Calculated properties

* NiErGe (#62): DFT (r2SCAN) 4p orbital population per Ge atom (occupied states) 3.2, occupied Ge 4p band centre relative to E_F -2.93 eV
* GaPd3As (#26): DFT (r2SCAN) real part of the relative permittivity at 633 nm -3.9, ε″(633 nm) 19
* CuBaSi2As3 (#62): DFT (r2SCAN) CBM effective mass 0.32 mₑ
* Ca3Rb4H10 (#139): r2SCAN shifted to the HSE06 gap refractive index in the long-wavelength limit 1.66, ion-clamped dielectric constant 2.77, refractive index n (λ = 589 nm) 1.71, long-wavelength refractive-index anisotropy 0.002, birefringence Δn at 589 nm 0.003, reciprocal dispersive power 21
* AuLiF4 (#15): DFT (r2SCAN) 5d orbital population per Au atom (occupied states) 8.6, Au 5d-band center vs. VBM (occupied states) -2.68 eV, 2p orbital population per F atom (occupied states) 5.6, F 2p-band center vs. VBM (occupied states) -2.87 eV
* WFeBa2O6 (#166): r2SCAN+U electron DOS mass m_de 6.6 mₑ, CB effective density of states at 300 K 4.2e+20 cm^-3, CB1–CB2 separation within the CBM spin channel 0.00 eV, m_h* 12 mₑ, hole DOS effective mass 12 mₑ, VB effective density of states at 300 K 9.8e+20 cm^-3
* La2MnGe3 (Pmm2): DFT (r2SCAN) K_0 71 GPa
* InAu3Y4 (#123): DFT (r2SCAN) Y 4d PDOS at E_F (states/eV/Y atom) 0.67, Au 5d PDOS at E_F (states/eV/Au atom) 0.089, In 5s PDOS at E_F (states/eV/In atom) 0.028, In 5p PDOS at E_F (states/eV/In atom) 0.59
* BeKRbBr4 (#11): r2SCAN+rVV10 average Rb Bader charge 0.86 e, average K Bader charge 0.85 e, average Be Bader charge 1.69 e, average Br Bader charge -0.85 e
* SnSiSe3 (#162): r2SCAN+rVV10 shortest Si–Se bond length 2.28 Å, shortest Sn–Se bond length 2.88 Å
* AlGa2Pd5Ca2 (#127): DFT (r2SCAN) ħω_p (intraband, unscreened) 4.04 eV, smallest principal value of unscreened ħω_p 3.72 eV, lowest-energy plasmon 11.70 eV, plasmonic FOM (−Re ε/Im ε) at 633 nm 0.80, solar absorptance of an opaque sample 33 %, visible light transmittance of a 10 nm film 39 %
* Al3Pt4Ti (#51): DFT (r2SCAN) density of states at the Fermi energy including spin-orbit interaction 0.43 per eV per atom, cohesive energy E_c including the spin-orbit interaction 5.49 eV atom⁻¹
* RhTi6P2 (#189): DFT (r2SCAN) ħω_p (intraband, unscreened) 3.20 eV, smallest principal value of unscreened ħω_p 2.37 eV, lowest-energy plasmon 9.62 eV, plasmonic FOM (−Re ε/Im ε) at 633 nm 0.15, solar absorptance of an opaque sample 40 %, visible light transmittance of a 10 nm film 22 %
* Ni4Zr3As4 (#6): DFT (r2SCAN) E_form -0.85 eV atom⁻¹
* Mg4RuIrSn2 (P-6m2), 99Ru Mössbauer spectrum: DFT (r2SCAN) Ru Mössbauer isomer shift with respect to ruthenium metal -0.40 mm/s, nuclear quadrupole coupling constant of ruthenium -0.25 mm/s, V_zz at the Ru nucleus -3.20 ×10²¹ V/m², electric field gradient asymmetry η at the ruthenium nucleus 0.00
* ZnRh2CoSc4 (#166): DFT (r2SCAN) 3d orbital population per Sc atom (occupied states) 1.9, occupied Sc 3d band centre relative to E_F -2.07 eV, 3d orbital population per Co atom (occupied states) 7.9, occupied Co 3d band centre relative to E_F -1.92 eV, 4d orbital population per Rh atom (occupied states) 8.4, occupied Rh 4d band centre relative to E_F -2.77 eV